Within SOGGA11, tantalum substituting for tin (Ta_{Sn}) (next to 6 Se) in trigonal HfS2Se2Sn in P3m1 (1 in 8) (remark: doubtful: the moment doesn't fit the electron count, so bands are partly filled on this k-mesh) is found to have a net spin magnetic moment per cell of 0.556 μB and a highest spin moment of any atom of 0.174 μB.
Within PBEsol+DMFT, Cu substituting for Al (next to 3 C) in Al6C3N2 in R-3m (4.17% Cu) is found to have a largest local d moment surviving at long times in the paramagnet of 0.028 μB and a maximum instantaneous local moment of a d shell of 0.568 μB.
Within r²SCAN+rVV10, the (0001) surface of Co2Ni3Cu in P-3m1 (12.1 Å film) is found to have a near-Fermi-level density of states (DOS, window half-width ≈ 0.2 eV) of 0.936 states/eV per atom, an electron spin polarization in an energy window around E_F of -64.66 % and a highest spin moment of any atom of 1.988 μB.
Cadmium substituting for gallium (Cd_{Ga}) (site 2 of 5) in trigonal AlAsGa5Sb5 in P3m1 (1 in 15) was studied in r2SCAN meta-GGA, where its computed energy separation between the highest filled and lowest empty states equals 0.000 eV.